[PBEsol ΔSCF on r2SCAN+rVV10 geometries] 0.5 ML O(3-fold hollow)/Mo(110)-(2×1), surface Mo atom (bonded to O and 10 Mo, and to O of the adsorbate; 1.1 Å below the adsorbate-free surface's top heavy atom) beside intact adsorbed MeSO3H, coverage 0.89 per nm² (remark: its lab check passed, but had no case like this; at best metastable, as a reacted form is lower): binding energy Eb of the molybdenum 3d5/2 level with respect to the Fermi energy after calibration to one experimental line = 228.16 eV, EB(Mo 3d5/2) − EB(substrate Mo 3d5/2) = 0.26 eV